InSb3S6 in P2_1/m, freestanding sheet, 2-layer-thick film by LDA (remark: doubtful: the cells may differ in a second way, such as a distortion that only some of them made, so their differences needn't come from the stated change) → ionization potential 5.37 eV
FrYS2 in R-3m by HSE06 → calculated band gap 3.04 eV
Ti3Sn6S6P2Se10 in Cm, middle impurity pair by HSE06+D3(BJ) → density of states within about 0.4 eV of the Fermi level 0.282 states/eV per atom
Mg3Cd2Zn2O7 in Cm, Al substituting for Zn (site 1 of 2), 1 in 6 by HSE06 → calculated widest gap near the Fermi level 2.360 eV, calculated gap between filled and empty levels 0.000 eV
hexagonal molybdenum ditelluride, La-for-Mo substitution, site fraction 1/8 by LDA (remark: doubtful: the moment doesn't fit the electron count, so bands are partly filled on this k-mesh) → net spin moment of the cell 1.45 μB, largest spin moment on one atom 0.197 μB
Ti4Nb2Mo in P-1, (001) surface, 18.1 Å film by BLYP (remark: doubtful: it includes the strain energy of another functional's geometry) → surface energy 1.76 J/m²
ZrMnZn2Cu2 in Imm2 by HSE06 → net magnetic moment 0.51 μB per atom
Mg3Cd3S4Te2 in P3m1, Sb-for-Te substitution (next to 3 Cd and 1 Mg), site fraction 1/8 by r²SCAN (remark: doubtful: the moment doesn't fit the electron count, so bands are partly filled on this k-mesh) → net spin moment of the cell 0.556 μB, largest spin moment on one atom 0.169 μB
(111)-oriented Mg2Sc6O surface in Fm-3m, 10.4 Å thick by r²SCAN → density of states within about 0.2 eV of the Fermi level 0.987 states/eV per atom
CrS2 in R3m, neutral O interstitial, 48-atom cell, S-rich by r2SCAN+D3(BJ) → formation energy -0.52 eV
Ru2PtCuAl2 in P4/mmm by r²SCAN → lattice constant a 3.015 Å, lattice constant c 8.827 Å, density 10.65 g/cm³, mean distance to the nearest neighbour 2.563 Å, shortest distance between two atoms 2.534 Å
(11-20)-oriented ordered Hf0.5Zr0.5Cu3 surface in R-3, 11.1 Å thick by vdW-DF3-opt2 → density of states within about 0.2 eV of the Fermi level 0.492 states/eV per atom
NbVO5 in P4/nmm, neutral V vacancy, 28-atom cell by PBEsol → net spin moment of the cell 5 μB, largest spin moment on one atom 0.919 μB
Hf2VPt in P4/mmm, (110) surface, 9.2 Å film by vdW-DF2 → density of states within about 0.2 eV of the Fermi level 1.219 states/eV per atom, spin polarisation near the Fermi level -0.15 %, largest spin moment on one atom 1.573 μB
SrAu6Ga4 in P-6m2 by PBEsol → density of states within about 0.4 eV of the Fermi level 0.337 states/eV per atom
TiMo3, (010) film, about 9 Å thick ({110} on the underlying cubic axes) by rev-vdW-DF2 → work function 4.77 eV